DFT results

* NaCuClI [P4/mmm, #123]: revPBE cell volume per atom 26.7 Å3/atom
* Cs2RbBiH6 [Fm-3m, #225]: DFT (PBE) ΔHf 0.03 eV/atom
* trirutile Ta2VO6, ferromagnetic (001) planes stacked antiferromagnetically: BLYP magnetization M 0.00 μ_B/atom
* Nb2O5 [Cmmm], +1.6% uniaxial strain along [100]: SevenNet-0 (machine-learned potential) strain-induced change in total energy 2.128 meV atom⁻¹, uniaxial stress σ (positive in tension) 2.983 GPa
* Sc2O2Se [I4/mmm, #139]: MACE-MPA-0 (machine-learned potential) ΔHf -2.98 eV/atom
* WMoAl10 [P312], +1% biaxial strain in the (10-10) plane: SevenNet-l3i5 (machine-learned potential) strain-induced change in total energy 1.399 meV atom⁻¹, mean in-plane normal stress in the tension-positive convention 1.423 GPa
* ZnO [F-43m]: PBEsol+D3 ΔHf -1.47 eV/atom; vs expt.: ZnO (zincite, P63mc): formation enthalpy = -348 kJ/mol (298 K)
* In3Te2S [P-3m1, #164]: r2SCAN meta-GGA cell volume per atom 27.7 Å3/atom
* Re2Al [I4/mmm]: MS2 cell volume per atom 14.1 Å3/atom
* Sn2GeMgO4, two-dimensional (2D) nanosheet, uniaxially strained by +1.6% along a shortest lattice vector, transverse dimensions unchanged: HSE06@PBE (remark: doubtful) valence band maximum below the vacuum level 5.29 eV
* tin monocarbide [P-6m2, #187]: r²SCAN+rVV10 average DOS within approximately ±0.2 eV of the Fermi level 0.433 states/eV per atom, mean Fermi velocity ⟨vF⟩ 8.340 10⁵ m/s, ΔE (vs. P63mc phase) 916.9 meV atom⁻¹
* SrCaTa2O6 [Imm2, #44], (001)-plane biaxial strain: -3.6%: LAK average DOS within approximately ±0.2 eV of the Fermi level 0.285 states/eV per atom
* HfTaCN [P4/mmm, #123]: DFT (PBE) density 13.89 g/cc, ⟨dNN⟩ 2.252 Å, lattice constant a 3.185 Å, cell parameter along the c axis 4.540 Å, mean bond length between the Ta site and its 6 nearest neighbours 2.258 Å
* ReSSe [P63mc, #186], pressure: 1 GPa: DFT-LDA average DOS within approximately ±0.2 eV of the Fermi level 0.733 states/eV per atom
* WMoS2Se2, two-dimensional (2D) nanosheet: HSE06 hybrid DFT theoretical band gap Eg 2.19 eV
* Ge2ZrTiO6 [R3m, #160]: DFT (PBEsol) density 4.836 g/cc, ⟨dNN⟩ 1.945 Å, lattice constant a 5.632 Å, cell parameter along the c axis 14.26 Å, closest interatomic contact involving titanium 1.881 Å